Simulation summary

We ran RPBE on Ge DB with Ge_2O backbonding near the HfO2/Ge(001) interface (0.4 Å into the Ge from interface 2, the lower (001) face of Ge against HfO2, total charge 0, reaction: among the atoms of Ge-H + HF, a step that breaks Ge-H, O-Hf, Hf-O, O-H and Hf-F and forms Ge-F, Hf-O and H-H) (remark: one path at one site in one model; an end point may not be fully relaxed; may include a change elsewhere in the stack; the path dips below its start; not checked against measurements) and found that its initial-state energy relative to the isolated neutral passivated site and gas-phase HF is -0.36 eV.

We ran HISS on a Si dangling bond (backed by three N) near the interface of Si3N4 on the polar faces of Al0.25Ga0.75N (1.0 Å into the amorphous Si3N4 from interface 2, the N face, (000-1), of Al0.25Ga0.75N against Si3N4, total charge 0, reaction: Si-H + HF → Si-F + H2) (remark: one path at one site in one model; not checked against measurements) and found that its initial-state energy relative to the isolated neutral passivated site and gas-phase HF is -0.33 eV, its relative energy of the transition structure (zero: neutral passivated defect alone + gaseous HF) is 1.72 eV, its EFS relative to isolated neutral passivated site + HF(g) is -0.23 eV and its reaction energy at infinite separation of reactants and products is -1.31 eV.